Simulation summary

With PBE+D3(BJ), we obtain for Ge3N8SiZn4 (P1, no. 1) (remark: doubtful: it includes the strain energy of another functional's geometry) an enthalpy of mixing ΔH_mix from the Pna21 end members ZnGeN2 and ZnSiN2 of 4.417 meV/atom.